First-principles data

Cu4HfW3O16 (P1, triclinic) was studied in r2SCAN meta-GGA, where its density equals 7.93 g/cm³ and its cohesive energy equals 5.61 eV/atom.

TaSe2 (P-62c, hexagonal) was studied in r2SCAN+rVV10, where its density equals 8.11 g/cm³, its energy above competing phases equals 14 meV/atom, its cohesive energy equals 5.50 eV/atom and its states at Fermi level equals 0.49 per eV per atom. In experiments on TaSe2 (2H, P63/mmc), the density is 8.66 g/cm³.

Within r2SCAN+rVV10, CdBeSiTe4 (I-4, tetragonal) is found to have a density of 5.26 g/cm³, an energy above competing phases of 20 meV/atom and a cohesive energy of 3.16 eV/atom.

Hf5BN4 (I4/m) was studied in r2SCAN meta-GGA, where its density equals 13.23 g/cm³, its energy above competing phases equals -1 meV/atom, its cohesive energy equals 7.43 eV/atom and its states at Fermi level equals 0.23 per eV per atom.

Within r2SCAN meta-GGA, Lu5ScAl6O18 (Pmc2_1, orthorhombic) is found to have a density of 7.72 g/cm³, an energy above competing phases of 18 meV/atom and a cohesive energy of 6.88 eV/atom.

Within r2SCAN meta-GGA, Lu4Co7Ga (R-3m) is found to have a density of 10.81 g/cm³, an energy above competing phases of 10 meV/atom, a cohesive energy of 4.70 eV/atom and a states at Fermi level of 0.72 per eV per atom.

Within r2SCAN+U, V3(PO4)2 (Cmc2_1, orthorhombic) is found to have a density of 3.76 g/cm³ and an energy above competing phases of 55 meV/atom.

Within r2SCAN+rVV10, TlO(OH) (P21/c) is found to have a density of 8.87 g/cm³, an energy above competing phases of -3 meV/atom and a cohesive energy of 3.53 eV/atom.

Ba2P2Se6 (P2_1/c, monoclinic) was studied in r2SCAN meta-GGA, where its density equals 4.54 g/cm³, its energy above competing phases equals -71 meV/atom and its cohesive energy equals 3.81 eV/atom.

Within r2SCAN meta-GGA, La2Bi4O9 (P-1) is found to have a density of 7.89 g/cm³ and a cohesive energy of 4.94 eV/atom.

Within r2SCAN meta-GGA, Y8Ta8N16H (P-6m2) (no spin) is found to have a density of 10.20 g/cm³, a cohesive energy of 6.87 eV/atom and a states at Fermi level of 0.094 per eV per atom.

ordered W0.75Mo0.25C (P-6m2, hexagonal) was studied in r2SCAN meta-GGA, where its density equals 13.89 g/cm³ and its states at Fermi level equals 0.15 per eV per atom.

ordered Cu3Ta0.2Nb0.8S4 (P-4, tetragonal) was studied in r2SCAN meta-GGA, where its density equals 4.33 g/cm³, its energy above competing phases equals 0 meV/atom and its cohesive energy equals 4.48 eV/atom.

Rb2Ge2Se5 (I-42m, tetragonal) was studied in r2SCAN+rVV10, where its density equals 3.86 g/cm³, its energy above competing phases equals 46 meV/atom and its cohesive energy equals 3.35 eV/atom. In experiments on Rb2Ge2Se5 (phase not stated), the density is 4.04 g/cm³ (calculated from X-ray cell).

Within r2SCAN meta-GGA, Ba8Ti3Ta4O24 (P-3m1, trigonal) is found to have a density of 7.28 g/cm³, an energy above competing phases of 8 meV/atom and a cohesive energy of 6.69 eV/atom.

Within r2SCAN meta-GGA, MnIr4Ga3 (Fd-3m) is found to have a density of 15.47 g/cm³, a cohesive energy of 5.53 eV/atom and a states at Fermi level of 0.192 per eV per atom.